Sb_Zn (site 1 of 2) in ZnSn₃O₄ in Amm2, no. 38 (1 out of 4) was studied in TM (remark: doubtful: it includes the strain energy of another functional's geometry), where its energy of substitution equals -0.20 eV. Within LDA, Cd₄S₂TeSe in I4̄, no. 82 is found to have an average volume per atom of 26.6 Å3/atom. Within HSE, Se substituting for Te (site 1 of 2) in Y6PtTe3S2 in C2/m (1 in 12) is found to have a density of states within about 0.4 eV of the Fermi energy of 0.327 states/eV per atom. Hᵢ[0] in PtTiSe₃Te in P3m1, no. 156 (24-site supercell, all Δμ = 0 relative to the elemental phases) was studied in MS-B86bl (remark: doubtful: it includes the strain energy of another functional's geometry), where its formation energy equals 1.04 eV.